First-principles data

r2SCAN meta-GGA run on NbWPt14 (space group P4/mmm, No. 123) finished: ρλ along the worst axis = 17.9 ×10⁻¹⁶ Ω m²
r2SCAN meta-GGA run on Tl6PoO12 (space group R-3) finished: ρλ along the worst axis = 852 ×10⁻¹⁶ Ω m²
r2SCAN meta-GGA run on Rb3Sr3IrO8 (space group R-3m, No. 166) finished: ρλ along the worst axis = 87.4 ×10⁻¹⁶ Ω m², spin polarisation of the current = 100 %
r2SCAN meta-GGA run on Sc5Cu2Sb (space group I4/mcm) finished: ρλ along the worst axis = 29.3 ×10⁻¹⁶ Ω m²
r2SCAN meta-GGA run on ScZrSi (space group P-62m) finished: ρλ along the worst axis = 44.7 ×10⁻¹⁶ Ω m²
r2SCAN meta-GGA run on FeAlSi (space group I4mm, No. 107) finished: ρλ along the worst axis = 98.2 ×10⁻¹⁶ Ω m²
r2SCAN meta-GGA run on TiNiAl (space group P-62m) finished: ρλ along the worst axis = 159 ×10⁻¹⁶ Ω m²
r2SCAN meta-GGA run on CaLaNi4In2 (space group Pmm2) finished: ρλ along the worst axis = 16.8 ×10⁻¹⁶ Ω m²